Computed values

Calculations on a Ga atom (bonded to 3 N at 1.96 to 2.06 Å and 1 Ga at 2.76 Å; 2.3 Å from the defect's centre; 0.9 Å into the GaN from the interface at the Ga face (0001) of GaN) at an N vacancy with added F (charge 0; 2.2 Å into the GaN from the interface at the Ga face (0001) of GaN) in a stack of coherent epitaxial film of Al0.25Ga0.75N on the (0001) surface of GaN with HSE06 ΔSCF (remark: atoms' shifts narrowly missed their lab check; one small model of the interface; the alloy is an ordered stand-in) yield a core-level Ga 2p binding-energy shift (relative to the same atom without the defect) of -0.32 eV.
With r2SCAN on HSE06 geometries, we obtain for the Y_Zr-Y_Zr complex in monoclinic zirconium(IV) oxide (charge -1, spin 1/2, about C1 symmetry, nucleus: Zr with 7 O at 2.06 to 2.24 Å, 2.12 Å from the atom with the most spin) (remark: this charge is never the stable one) a quadrupole coupling eQVzz/h of ⁹¹Zr of -14.9 MHz and a net spin on the atom (in its Voronoi cell) of -0.018 electrons.
Calculations on Nb on Si's site at the C core of the basal 30° Shockley partial in hexagonal SiC (carborundum) [P63mc, hexagonal] (4H polytype, Burgers vector 1/3⟨1-100⟩, line along ⟨11-20⟩, glide plane (0001), core structure: glide set, with its core atoms paired along the line, one defect per 12.3 Å of line) with r2SCAN yield a distance from Nb to its nearest atom (in the bulk, charge +1) of 2.02 Å and a Löwdin charge of Nb (in the bulk, charge +1) of 1.23 e.
With r2SCAN+rVV10, we obtain for the ligand transfer F* + MoO2Cl2 → Cl* + MoO2FCl, which hands Cl to a top Li atom (originally bonded to 5 F) on LiF (100) (1.18 nm² cell) (remark: not checked against measurements) an adsorption energy before reaction (negative if bound) of -0.72 eV and a reaction energy (from the separated reactants to the separated products) of 0.34 eV.
Calculations on one cesium atom on an unsupported GaSe monolayer with one selenium vacancy on the upper side with HSE06+rVV10 on r2SCAN+rVV10 geometries (remark: the same calculation in r2SCAN+rVV10 missed its lab check; may not be converged) yield an energy relative to the free atom (at the transition state for passing through) of 2.36 eV and an energy relative to an adatom on the pristine sheet (at the transition state for passing through) of 3.62 eV.
Calculations on an isolated B adatom on Cu(100) with RPBE (remark: the same calculation in r2SCAN+rVV10 missed its lab check on barriers; the search for paths was incomplete; a saddle lies slightly off the traced path) yield a hopping diffusion barrier in the easiest direction of 0.492 eV.
With r2SCAN-D4//ωB97X-D3(BJ), we obtain for the gas-phase ligand exchange TaH3Cp2 + AlCl3 → TaH3CpCl + AlCpCl2 (remark: not checked against measurements) a reaction enthalpy at 298 K of 109.9 kJ/mol.
With r2SCAN, we obtain for an O atom (bonded to 1 Ga and 3 Zn; to 1 Ga and 2 Zn without the defect; 3.69 Å from the defect) at an O vacancy (charge +2; the missing O was bonded to 1 Ga and 2 Zn; nearest metals Zn at 2.1 Å, Zn at 2.1 Å, Ga at 2.5 Å, Zn at 2.9 Å and Zn at 3.3 Å) in Ga-Zn-O in the amorphous phase (Ga:Zn at. ratio 1:2) (remark: not checked against measurements; a learned potential made the glass; includes a lasting rearrangement of the glass; without the cell's charged background, about 0.2 eV higher per unit of positive charge; with the core hole its sign may differ) an initial-state O 1s binding-energy shift (relative to its element's mean in the defect-free film) of 0.13 eV and an initial-state O 1s binding-energy shift (relative to the same atom without the defect) of 0.59 eV.
Calculations on an O atom (bonded to 2 Ga and 1 Zn; 2.84 Å from the defect) at an O vacancy holding two H (charge 0; as two H on metals; the missing O was bonded to 3 Ga; nearest metals Ga at 1.8 Å, Ga at 2.1 Å, Ga at 2.2 Å, Ga at 3.1 Å and Zn at 3.4 Å) in Ga-Zn-O in the amorphous phase (Ga:Zn at. ratio 5:1) with r2SCAN (remark: not checked against measurements; a learned potential made the glass; with the core hole its sign may differ) yield an initial-state O 1s binding-energy shift (relative to its element's mean in the defect-free film) of -0.47 eV and an initial-state O 1s binding-energy shift (relative to the same atom without the defect) of -0.03 eV.
Calculations on a C atom (in C8H25HfN4; bonded to 3 H and N; C-N 1.45 Å; one of 6 alike) of reacted Hf(NMe2)4 (turned into C8H25HfN4 (with H from the slab, on Hf and O)) on hydroxylated monoclinic HfO2(001), with 7.6 bridging OH per nm² (coverage 0.95 per nm²) with r2SCAN ΔSCF on r2SCAN+rVV10 geometries (remark: not checked against measurements; other products may be lower) yield a core-level C 1s binding-energy shift (relative to C bonded to 3 H and N in gaseous Hf(NMe2)4, a mean over 8 such atoms) of 0.12 eV, an initial-state part of the C 1s shift (relative to C bonded to 3 H and N in gaseous Hf(NMe2)4, a mean over 8 such atoms) of 1.03 eV and a final-state (screening) part of the C 1s shift (relative to C bonded to 3 H and N in gaseous Hf(NMe2)4, a mean over 8 such atoms) of -0.91 eV.
Calculations on the etch step (*N)2(*NH)Si(OCH3) + HCl(g) → (*N)2(*NH)SiCl + CH3OH(g) (HCl replacing OCH3) on β-Si3N4(0001) with 6.0 × 10¹⁴ NH2/cm² and 6.0 × 10¹⁴ NH/cm² (1.50 nm² cell) with r2SCAN+rVV10 (remark: not checked against measurements; a proton is already shared or passed in the adsorbed state) yield an adsorption energy before reaction (negative if bound) of -1.09 eV.
Calculations on an O atom (neighbours Ga at 1.82 Å (which has 3 O), Ga at 1.84 Å (4 O); 2.78 Å from the defect) at an O vacancy (charge 0; the missing O was bonded to 1 In and 2 Ga; nearest metals Ga at 1.6 Å, Ga at 1.7 Å, In at 2.0 Å, Ga at 3.0 Å and Ga at 3.3 Å) in amorphous In-Ga-Zn oxide (In:Ga:Zn = 1:4:1) (1 eV broadening, energy scale calibrated to ZnO's measured peak) with LAK with a full core hole on r2SCAN geometries (remark: such values missed their lab check; a learned potential made the glass) yield an onset of the O K-edge absorption (where the cross-section reaches 0.25 Mb) of 531.30 eV, a centroid of the O K-edge absorption (over 528 to 548 eV) of 538.38 eV, a peak energy of the O K-edge absorption (1st of 5 peaks) of 532.3 eV, a peak energy of the O K-edge absorption (2nd of 5 peaks) of 535.4 eV, a peak energy of the O K-edge absorption (3rd of 5 peaks) of 537.4 eV and a peak energy of the O K-edge absorption (4th of 5 peaks) of 541.5 eV.